Simulation summary

Crystal  Functional  Remark  Activation barrier from the adsorbed reactant [eV]
Al(CH$_3$)$_3$Cl* → Al(CH$_3$)$_2$Cl* + CH$_3$* on Al-terminated γ-TiAl(110)  rev-vdW-DF2  this method missed its lab check  0.29